Formula	Method	Remark	Log10 of the high-pressure rate constant in s⁻¹ (200 °C)	Log10 of the high-pressure rate constant in s⁻¹ (300 °C)	Log10 of the high-pressure rate constant in s⁻¹ (400 °C)
the gas-phase reaction Si(NiPr2)(OMe)3 → Si(NHiPr)(OMe)3 + propene	transition-state theory on r2SCAN-D4//PBE0-D3(BJ)	not checked against measurements	-18.2	-12.7	-8.8
gas-phase reaction Pb(NEt2)2 → Pb(NHEt)(NEt2) + C2H4	transition-state theory on ωB97M(2)//PBE0-D3(BJ)	not checked against measurements	-13.7	-9.0	-5.6